First-principles data

Crystal	Symmetry	Theory	Remark	Result
NbMo2O6 (niobium molybdenum oxide)	#136	r2SCAN	-	largest atomic moment 0.95 μB; magnetisation 0.00 T
Sr9Sn3N2 (strontium tin nitride)	#164	r2SCAN+rVV10	-	largest atomic moment 0.02 μB; magnetisation 0.02 T; size of the spin polarisation at Fermi level 26 %
LuMgCrS4 (lutetium magnesium chromium sulfide)	#74	r2SCAN	-	largest atomic moment 2.80 μB; magnetisation 0.00 T; lead of parallel spins over the best other order -6 meV per magnetic atom
MgV2O5 (magnesium vanadium oxide)	#63	r2SCAN	-	largest atomic moment 0.69 μB; magnetisation 0.00 T; lead of parallel spins over the best other order -4.5 meV per magnetic atom
Cr3TiTe8	P-3m1	r2SCAN+rVV10	-	largest atomic moment 2.94 μB; magnetisation 0.28 T; size of the spin polarisation at Fermi level 36 %; lead of parallel spins over the best other order 6 meV per magnetic atom
intermetallic Ac2ZnIn	#225	r2SCAN	the magnetic order is undecided	largest atomic moment 0.07 μB; magnetisation 0.04 T; size of the spin polarisation at Fermi level 1 %; lead of parallel spins over the best other order 0.0 meV per magnetic atom
intermetallic Mn3FeCo4	#123	r2SCAN	-	largest atomic moment 3.13 μB; magnetisation 2.17 T; size of the spin polarisation at Fermi level 79 %; lead of parallel spins over the best other order 86 meV per magnetic atom
CdO10P2V2	#14	r2SCAN+U	the magnetic order is undecided	largest atomic moment 0.73 μB; magnetisation 0.13 T; lead of parallel spins over the best other order 0.0 meV per magnetic atom